Simulation summary

We ran r²SCAN+rVV10//rev-vdW-DF2 on the reaction Si2H6* + Cl* → SiH3SiH2* + HCl* on Mo(321) precovered with 7.2 Cl per nm² (1.11 nm² cell) (remark: not checked against measurements; the layer rearranges into a higher form than its reference, and a lower one may exist; an adsorbed state may be short-lived; it may split as it lands; an adsorbate has partly split) and found that its reaction energy E_rxn, non-interacting separate adsorbates is 0.66 eV.